First-principles data

AsCo₂MgP (space group Fmm2, orthorhombic), ordered, space group Fmm2 by DFT (LDA) (remark: doubtful: it includes the strain energy of another functional's geometry) → relative energy E_rel (reference: I4mm ordering) 6.773 meV atom⁻¹
Al₇As₃Sb₄ (space group R3m, rhombohedral) by DFT-PBEsol → volume per atom 26.5 Å3/atom
SeSnTe (space group P3̄m1, trigonal) by DFT (LDA) → D(E) averaged from about 0.4 eV below to about 0.4 eV above EF 0.516 states/eV per atom
Ba2Fe3O5 (space group Immm) by PBEsol+DMFT → calculated bandgap energy 1.59 eV
chromium ditelluride (space group Pnnm, orthorhombic), +0.5% isotropic strain within the (001) plane by MACE-MPA-0 (machine-learned potential) (remark: not the ground state) → energy relative to the unstrained structure 0.437 meV atom⁻¹, average in-plane stress (tensile positive) 0.539 GPa
La2Fe2CoPtB4 (space group C222), +1.5% uniaxial strain along [001] by DFT (r2SCAN) → D(E) averaged from about 0.2 eV below to about 0.2 eV above EF 0.443 states/eV per atom, energy relative to the unstrained structure 2.779 meV atom⁻¹, uniaxial tensile stress (negative in compression) 4.272 GPa
hafnium cobalt boride Hf₂Co₆B (space group Fm3̄m, cubic), +0.75% isotropic strain within the (001) plane by DFT-PBEsol → D_calc 11.61 g/cm³, average distance from each atom to its closest neighbor 2.095 angstrom, shortest B nearest-neighbour distance 1.935 angstrom, maximum first-shell B–neighbour separation r_max 1.949 angstrom, strain component in the direction normal to (001) -0.705 %
intermetallic MgY₂Ag (space group P4mm, tetragonal) by DFT-PBEsol → D(E) averaged from about 0.4 eV below to about 0.4 eV above EF 1.027 states/eV per atom
zirconium digermanide (space group P6₂22, hexagonal) by DFT (r2SCAN) → cell parameter a 5.147 angstrom, lattice constant c 7.089 angstrom, D_calc 7.243 g/cm³, average distance from each atom to its closest neighbor 2.785 angstrom, minimum nearest-neighbour distance for Zr 2.798 angstrom
iron indium nitride Fe₆In₂N (space group Fm3̄m, cubic) by DFT (r2SCAN) (remark: doubtful) → volume per atom 12.9 Å3/atom
rutile SnO2 (space group P42/mnm), +1.5% shear strain between [110] and [001] by DD-r2SCANH → calculated min. direct gap 3.854 eV [measured: unstrained SnO2 (tetragonal, P42/mnm): band gap 3.6 eV]
Ca2MgHg4Ga3 (space group P-4m2) by DFT-PBEsol → wavenumber of the lowest-lying optical phonon at the Brillouin zone centre (negative if imaginary) 30.38 1/cm